Computed values

| Compound | System | Theory | Remark | Fermi-level-independent charge state in the band gap of amorphous In₂O₃ [e] |
|---|---|---|---|---|
| O vacancy with 2 added F atoms near the amorphous HfO₂/amorphous In₂O₃ interface | 1.0 Å from interface 1 on the amorphous HfO₂ side | HISS | one site in one model; shallow levels aren't counted | 0.00 |